With hybrid DFT (HSE06), we obtain for CsNbO3 (P4mm) a calculated smallest direct gap of 3.930 eV.
With vdW-DF-cx, we obtain for CH$_4$N$_2$Se (No. 18) a calculated energy gap of 2.65 eV.
With SevenNet-0 (machine-learned potential), we obtain for RbSnBi (No. 186) a lowest ω$_{opt}$(Γ) (< 0 if imaginary) of 17.32 cm-1.
Calculations on Pt$_5$Ni$_4$Cu (No. 123) with EAM (force field) yield an elastic stiffness c44 of 86.64 GPa, a Voigt-Reuss-Hill Poisson ratio ν$_{VRH}$ of 0.377, a longitudinal wave speed c$_L$ in a polycrystal of 4.136 km s⁻¹, a v$_t$ (polycrystal) of 1.838 km s⁻¹ and an elastic Debye temperature θ$_D$ of 265.0 K.
With hybrid DFT (HSE06), we obtain for FeCo$_2$Ni (No. 119) ((001) plane strained biaxially by +0.8%) an electronic DOS in a window of about ±0.2 eV centered on the Fermi energy of 0.303 states/eV per atom, a DOS spin polarization near E$_F$ of -36.26 % and a largest atomic spin magnetic moment of 3.256 μB.
Calculations on Zn$_3$ScInSe$_6$ (No. 146) with DFT (PBEsol) yield an effective mass of electrons of 0.18 mₑ.
With DFT (PBEsol), we obtain for SrNbF$_6$ (No. 225) an atomic volume of 20.9 A^3/atom.
With DFT (r2SCAN), we obtain for BaAsBS4 (C2/m) (remark: doubtful) a hole conductivity effective mass (directional harmonic mean) of 1.476 mₑ.
Calculations on Fe$_5$CoPd$_3$Pt (No. 25) with DFT (PBEsol) yield a lattice constant a of 2.660 Å, a cell length b of 3.628 Å, a c of 13.28 Å, a density ρ of 11.04 g/cm3 and a mean distance to the closest neighbouring atom of 2.550 Å.
With DFT (r2SCAN), we obtain for CoMnNi$_4$ (No. 6) a calculated energy gap of 0.00 eV.
Calculations on Li4CrFe3O8 (P2/m) (-2.4% biaxial strain in the (001) plane, other dimensions held) with CHGNet 0.3.0 (machine-learned potential) yield a strain energy E$_s$ of 9.239 meV/atom and an average in-plane stress (tensile positive) of -6.550 GPa.
Calculations on LiH$_3$NCl (No. 4) with DFT (LDA) yield an effective mass of electrons of 0.51 mₑ.